Simulation summary

Formula & Case & Method & Remark & Result \\
\hline
baddeleyite-type hafnium dioxide & C_O-V_O complex, 3-fold Hf-coordinated O site (mean distance 2.08 Å) and 3-fold Hf-coordinated O site (mean distance 2.08 Å), total magnetic moment 1 μB for q = +3 and 0 μB for q = +2, metastable configuration for q = +2 & HSE06 & it has rearranged away from the named sites; one charge is never the lowest (negative U); the host also self-traps holes; such barriers missed their lab check, and real ones can be far lower & Marcus capture barrier (hole capture at charge +2) 0.60 eV \\
the gas-phase abstraction B(CH3)3 + O → B(CH2)(CH3)2 + OH & - & r²SCAN-D4//ωB97X-D3(BJ) & - & reaction enthalpy at 298 K -48.8 kJ/mol \\
adsorbate-free Mo(110) & Cl atom (in Cl2Nb; bonded to Nb, and to Mo of the surface; one of 2 alike) of reacted NbCl5 (split into Cl2Nb (on Mo) and 3 × Cl (on Mo)), adsorbed at a surface density of 0.89 × 10¹⁴ per cm² & r²SCAN on r²SCAN+rVV10 geometries & other products may be lower & Bader charge of Cl (ground state) -0.64 e; Bader charge of Cl (with the core hole, counting its charge) -0.07 e; adsorbate's gain of Bader electrons with the core hole (which overstates the charge transfer) 0.74; range of the initial-state Cl 2p3/2 shifts over the like atoms (highest less lowest) 0.09 eV \\
SiH2I2(a) → SiHI2(a) + H(a) on Si-terminated Mo3Si(110) predosed to a coverage of 17.0 O atoms/nm² & surface cell area 1.35 nm² & harmonic transition-state theory on RPBE//rev-vdW-DF2 & the layer has a lower arrangement that the search missed; the barrier may be too high, as the path starts above the reactants' lowest state; the saddle has no imaginary mode on a rigid slab; the surface itself rearranges; counts from the reactant's rearranged layer; the top may be too high, as its layer is in a higher form than the reactant's; the search may have missed a lower arrangement of the layer; may include a further rebuilding of the surface; any barrier to entering the layer is left out; the saddle is mainly another motion than the bond's breaking & log10 of the reaction probability per collision from the gas (300 °C, if the layer doesn't block it) -15.1 \\
amorphous indium gallium zinc oxide with an atomic ratio of In:Ga:Zn = 10:1:1 & O atom (bonded to 2 In and 1 Zn; 3.44 Å from the defect) at an O vacancy with one H 2.5 Å away (charge -1; as H on metal; the missing O was bonded to 3 In and 1 Ga; the metals nearest to the vacant site are Ga at 1.6 Å, In at 2.1 Å, In at 2.2 Å, In at 2.4 Å and In at 3.6 Å) & LAK on r²SCAN geometries & such values missed their lab check; a learned potential made the glass; the structure isn't a minimum in HSE06; metals trap two of the electrons, and in HSE06 such forms are almost never as stable as charge +1 & quadrupole coupling C_Q of ¹⁷O 3.36 MHz \\
aqueous complexation [Ce(C3H2O4)2(H2O)4]⁻ + C3H2O4²⁻ = [Ce(C3H2O4)3(H2O)2]³⁻ + 2 H2O & ligand, in any protonation state: malonate & ωB97M-V/SMD//B3LYP-D4 with 12 explicit outer waters & this method missed its lab check; the method's mean absolute error on like measurements is 2.5 log units & log10 of the binding constant at 25 °C -1.7; standard Gibbs energy of reaction at 25 °C 9.5 kJ/mol \\
Q³ α-cristobalite SiO2(101) surface (4.9 SiOH nm⁻²) & band of the Ru-O stretch of O bonded to C and Ru (mixed with the skeletal bend at Ru bonded to four O; one mode per cell) at the reacting site after the step O-Ru(C5H5)* + HCOOH → O-Ru(O2CH)* + CpH (earlier: RuCp2 binds at O-H and loses Cp as CpH), cell area 1.6 nm² & r²SCAN+rVV10 & not checked against measurements; the product may have lower forms; less sure, as it couples to atoms that were held & infrared intensity (per cell, field normal to the surface) 17 km/mol \\
amorphous indium gallium zinc oxide with an atomic ratio of In:Ga:Zn = 5:1:3 & In atom (bonded to 5 O; to 6 O without the defect; 2.74 Å from the defect) at interstitial H (charge +1; as a hydroxyl; nearest metals In at 2.5 Å, In at 2.6 Å, Zn at 2.6 Å, In at 2.7 Å and Zn at 2.7 Å) & r²SCAN & not checked against measurements; a learned potential made the glass; without the cell's charged background, about 0.2 eV higher per unit of positive charge; with the core hole its sign may differ & initial-state In 1s binding-energy shift (relative to its element's mean in the defect-free film) 0.65 eV; initial-state In 1s binding-energy shift (relative to the same atom without the defect) 0.30 eV \\